{"compound": "Fe₂O₉RuSr₃", "space_group": "P3̄m1, #164", "method": "r2SCAN", "magnetic moment [μB/atom]": 0.00}
{"compound": "Sr2MgSb2", "space_group": "Cmc21", "system": "Ni on Mg's site", "method": "r²SCAN+rVV10 with HSE06 band edges", "acceptor ionization energy (0/-) [eV]": 0.73, "(0/-) level's depth below the conduction band minimum [eV]": 0.63}